monoclinic ZrO2 [P21/c], Cl on O's site next to Sc on Zr's site, charge +1, spin 1/2, on the O site with 3 Zr at a mean 2.09 Å, about C1 symmetry, nucleus: Zr with 7 O at 2.04 to 2.27 Å, 2.18 Å from the atom with the most spin by HSE (remark: this charge is never the stable one; the isotropic part is numerically unsure by about 3 MHz; the isotropic part lacks core polarization) → ⁹¹Zr isotropic hyperfine coupling constant 8.98 MHz